Computed values

Formula; Case; Functional; Remark; Longitudinal Cartesian force constant between the bonded atoms [eV/Å²]
AlN(10-10) fully covered with Al–OH and N–H groups (one adsorbate per top-layer Al or N); "band of the antisymmetric C-H stretch of CH3 bonded to N (the lower in wavenumber of 2 such; 5 modes per cell) at the reacting site after the step O-H* + Hf(NMe2)4 → O-Hf(NMe2)3* + HNMe2, cell area 0.9 nm²"; r2SCAN+rVV10; "noisy force constants; the product may have lower forms"; 26.7
uncovered (111) face of iridium; band of the Ir-C stretch of CH2 bonded to C and Ir (2 modes per cell) at the reacting site after the step ZnEt* → Zn* + Et* (earlier: ZnEt2 dissociates at its bond to Et), cell area 1.0 nm²; r2SCAN+rVV10; "noisy force constants; the product may have lower forms"; 6.3